crystal & space group & system & functional & remark & specific surface energy [J/m²] & experimental value \\
\hline
Cu₃Ni₂Mg & R3̄m, No. 166 & (0001) face, slab thickness = 6.3 Å & DFT (LDA) & doubtful: it includes the strain energy of another functional's geometry & 1.8 & - \\
MoPd2 & R-3m & (10-11) surface, 11.9 Å film & DFT-PBEsol & - & 2.0 & - \\
Pd₂LaGeSb & P4/nmm, No. 129 & (1 1 0) face, slab thickness = 8.9 Å & r2SCAN+SOC & doubtful: it includes the strain energy of another functional's geometry & 1.1 & - \\
Al₄AuPtBa₂ & Amm2, No. 38 & (0 1 0) face, slab thickness = 6.4 Å & PET-OMAD-S (machine-learned potential) & - & 1.0 & - \\
In₄CuPd₂ & R3̄m, No. 166 & (101̄1) face, slab thickness = 7.3 Å & SevenNet-l3i5 (machine-learned potential) & - & 0.6 & - \\
Zr₂S₃ & C2/m, No. 12 & (0 1 0) face, slab thickness = 21.4 Å & BEEF-vdW & doubtful: it includes the strain energy of another functional's geometry & 0.7 & - \\
LaFeCoB2 & I-4m2 & (100) surface, 7.3 Å film & DFT-PBEsol & - & 2.5 & - \\
ceria (CeO2) & Fm-3m & (111) surface, 15.6 Å film & DFT (r2SCAN) & - & 0.9 & CeO2 (Fm-3m): mean surface energy 0.86 J/m² (surface enthalpy, hydrated surface, averaged over facets, calorimetry on nanoparticles) \\